DFT results

Compound, Symmetry, Method, Density of electronic states at ε_F [per eV per atom]
Sc8Ru2Pt, Imm2, r²SCAN, 1.02
Ho3NiGe2, Pnma, r²SCAN, 0.44
HfZr2Pd9, P4/mmm, r²SCAN, 0.26
La3Zn3Si2, Cmcm, r²SCAN, 0.52
HfZrNi2, Amm2, r²SCAN, 0.50
Ca3NiAl3Si2, P-62m, r²SCAN, 0.35
Sc3MgCo, P21/m, r²SCAN, 0.74
Pd3In8Ga, Pm-3m, r²SCAN, 0.36
TiTaWRh, F-43m, r²SCAN, 0.31
La5Cu2Ga5, C2/m, r²SCAN, 0.77
Sr4CaAu5, P4/mmm, r²SCAN, 0.66
W2Ir9Pt, P4/mmm, r²SCAN, 0.56
LaNiRhSi2, I-4m2, r²SCAN, 0.55
NiCo8S8, Fm-3m, r²SCAN, 0.40
β-yttrium trialuminide, R-3m, r²SCAN, 0.31
Ca2Rh4ZnGa3, P-4m2, r²SCAN, 0.32